| crystal | space group | system | method | surface energy [J/m²] |
|---|---|---|---|---|
| tetragonal Hf3Si2 | P4/mbm | (101)-oriented surface, 4.8 Å thick | DFT-PBEsol | 2.5 |